Calculated properties

FeGe2 (space group I4/mcm), +2.4% biaxial strain in the (110) plane, other dimensions held by SevenNet-0 (machine-learned potential) (remark: without LO-TO splitting) -> highest zone-center phonon frequency 162 cm⁻¹